ordered Mg₂Si₀.₅Ge₀.₅ (#166); GGA-PBE; volume: 21.7 Å³ per atom
AlGaNi₈Y₂ (#65); GGA-PBEsol; lattice constant a: 4.931 Å; lattice constant b: 8.352 Å; lattice constant c: 7.931 Å
ordered Zr₀.₅Ti₀.₅Si₂ (#12), (110) surface, 7.0 Å thick film; GGA-PBEsol; work function: 3.24 eV
AgTlSe (Pnma), (010) surface, 9.2 Å film; PBE0@PBE; ionization potential: 5.71 eV
GaNiRuTi (#99), (110) surface, 4.3 Å thick film; PW91; density of states within about 0.2 eV of the Fermi level: 0.745 states/eV per atom
CoPW (#62), (001) surface, 13.4 Å thick film; LDA (remark: doubtful: it includes the strain energy of another functional's geometry); surface energy: 2.97 J/m²
B₂FeNi (#38), neutral iron-on-nickel antisite defect (Fe_{Ni}), 24-atom simulation cell, with respect to the elemental phases; GGA-PBE (remark: doubtful: it includes the strain energy of another functional's geometry); formation energy: -0.22 eV
PbSe₂Sn (#166), (112̄0) surface, 8.5 Å thick film; HSE06@PBE; computed band gap: 1.24 eV
ordered MgS₀.₅Se₀.₅ (#160), (112̄0) surface, 6.1 Å thick film; HSE06@PBE; ionization potential: 6.63 eV
ordered Hf₀.₅Zr₀.₅O₂ (#65); GGA-PBE; formation energy: -3.48 eV per atom
MnVO3 (R3c); r²SCAN (remark: doubtful: two programs disagree under PBEsol); lattice constant c: 13.69 Å; mean distance from V to its 6 nearest neighbours: 1.997 Å
Ta2WMo2 (C2/m), (100) surface, 13.0 Å film; GGA-PBEsol; surface energy: 3.24 J/m²
Ta2V (Fmmm), (001) surface, 19.9 Å film; GGA-PBEsol; work function: 4.88 eV
Al₂As₃In₃P₂ (#8), (010) surface, 6.2 Å thick film; r²SCAN; mean distance to the nearest neighbour: 2.438 Å; distance between the film's outermost nuclei: 4.785 Å; shortest distance between two atoms: 2.312 Å
GeMoSi₅W₂ (#107), neutral molybdenum-on-silicon antisite defect (Mo_{Si}) (site 3 of 5), 36-atom simulation cell, with respect to the elemental phases; PET-OMat-S (machine-learned potential); formation energy: 2.45 eV
Al₂As₂GaIn₂P₃ (#6); HSE06+D3(BJ) (remark: doubtful: it includes the strain energy of another functional's geometry); energy of mixing from In4GaP3As2 and Al4GaP3As2 in the R3m structure: 1.134 meV/atom
CaF₄Zn (#65), (010) surface, 7.1 Å thick film; GGA-PBEsol; mean distance to the nearest neighbour: 2.055 Å; distance between the film's outermost nuclei: 6.342 Å; shortest distance between two atoms: 1.970 Å
ordered NiGe₀.₅Si₀.₅ (#26), (010) surface, 16.8 Å thick film; LDA; work function: 4.67 eV
In2CO (R3m), neutral C vacancy, 28-atom cell, from the pure elements; GGA-PBE; formation energy: -1.69 eV
LaN3O6 (R3m), C substituting for N, 6.67% C; GGA-PBEsol; net spin moment of the cell: 0.936 μB; largest spin moment on one atom: 0.053 μB
As₂BaCoFe (#119), substitutional molybdenum impurity at the iron site (Mo_{Fe}), 1/5 substitution; GGA-PBEsol (remark: doubtful: the average over energy may be far from the value at the Fermi level itself, and can even change the other way); density of states within about 0.4 eV of the Fermi level: 0.702 states/eV per atom
MgCdSe2 (R3m), (11-20) surface, 10.8 Å film; GGA-PBEsol; computed band gap: 1.80 eV
silver tin diselenide (#166), substitutional titanium impurity at the tin site (Ti_{Sn}), 25% Ti-doped; revPBE+SOC; density of states within about 0.4 eV of the Fermi level: 0.302 states/eV per atom
indium(II) telluride, atomically thin sheet; GGA-PBE; ionization potential: 5.44 eV